First-principles data

r2SCAN meta-GGA predicts that LiScCu₂Sb₂ in P-3m1 has a density of 6.41 g/cm³, an energy above competing phases of 41 meV/atom, a cohesive energy of 3.59 eV/atom and a states at Fermi level of 0.11 per eV per atom. r²SCAN+U gives NaFe2F6 in P321 a density of 3.61 g/cm³ and an energy above competing phases of 7 meV/atom. r²SCAN+U gives cobalt(II) orthoborate in Pnnm a density of 4.67 g/cm³ and an energy above competing phases of 10 meV/atom. r²SCAN+rVV10 predicts that RbLiGd2S4 in Cmcm has a density of 4.59 g/cm³, an energy above competing phases of -3 meV/atom and a cohesive energy of 5.03 eV/atom.